Computed values

Crystal & Space group & System & Theory & Remark & Result \\
\hline
GaP (110) surface, otherwise clean & - & reaction C2H5* → H* + C2H4(g) (β-hydride elimination; the group's β H atom goes to a surface P atom that is bonded to its site) at two bonded surface atoms (Ga-C2H5 and bare P), 1.25 nm² cell & rev-vdW-DF2//r²SCAN+rVV10 & not checked against measurements & ΔE_rxn (separated products) 1.05 eV; energy of reaction to the adsorbed products (desorption not included) 0.71 eV; E_des (product) 0.34 eV \\
bare Mo(110) & - & C atom (bonded to 3 H and C; one of 2 alike) of intact adsorbed SiH3(NEt2), coverage 0.89 per nm² & r²SCAN+rVV10 & at best metastable, as a reacted form is lower & d(C–H) 1.09 angstrom; d(C–C) 1.52 angstrom; height relative to the topmost heavy atom of the surface before adsorption 4.5 angstrom \\
cubic LaAl₂ & Fd-3m & anti-site disordering, long-range order parameter 0.76, where 1 is ordered and 0 random & DFT-PBEsol & from only two cells; the lattice partly rebuilt itself on relaxing & shortest La–La distance 2.96 angstrom; smallest separation between any lanthanum atom and its nearest aluminum neighbour 2.84 angstrom; shortest Al–Al distance 2.55 angstrom \\
4H-SiC & P63mc & Cl on C's site, 4H polytype, hexagonal (h) C site, charge -1, no free-carrier scattering, 1e20 defects/cm³, averaged over directions & r²SCAN + T-matrix and Boltzmann transport & this method missed its lab check on dopants that give free carriers; the defect's scattering is probably a little low & lattice thermal conductivity κL at 300 K including only the force-constant perturbation of the defect 241 W/(m·K) \\